## cubic Mn3PN4 (P-43m, no. 215)
r²SCAN results
largest atomic moment: 3.52 μB
magnetisation: 0.54 T
size of the spin polarisation at Fermi level: 100 %
lead of parallel spins over the best other order: -380.6 meV per magnetic atom

## rhombohedral CuFe(BO3)2 (R-3, no. 148)
r2SCAN+U results
largest atomic moment: 4.00 μB
magnetisation: 0.40 T
lead of parallel spins over the best other order: -154 meV per magnetic atom

## trigonal Co2CrO6 (P-31m, no. 162)
r²SCAN results
remark: the magnetic order is undecided
largest atomic moment: 1.56 μB
magnetisation: 0.00 T
size of the spin polarisation at Fermi level: 100 %
lead of parallel spins over the best other order: 1.9 meV per magnetic atom

## rhombohedral Mn2ScOsO6 (R3, no. 146)
r2SCAN+U results
largest atomic moment: 4.08 μB
magnetisation: 0.72 T
lead of parallel spins over the best other order: 42 meV per magnetic atom

## hexagonal SrLaNi4Pt6 (P6/mmm, no. 191)
r²SCAN results
largest atomic moment: 0.51 μB
magnetisation: 0.01 T
size of the spin polarisation at Fermi level: 0.0 %

## orthorhombic CsMnCrTe2 (Cccm, no. 66)
r²SCAN results
largest atomic moment: 4.20 μB
magnetisation: 0.00 T
lead of parallel spins over the best other order: -369 meV per magnetic atom

## orthorhombic TlCuOF (Ima2, no. 46)
r²SCAN results
largest atomic moment: 0.56 μB
magnetisation: 0.00 T
size of the spin polarisation at Fermi level: 0.0 %
lead of parallel spins over the best other order: -57 meV per magnetic atom

## orthorhombic Ca2MnAs2 (Ibam, no. 72)
r²SCAN results
largest atomic moment: 3.88 μB
magnetisation: 0.00 T
lead of parallel spins over the best other order: -278 meV per magnetic atom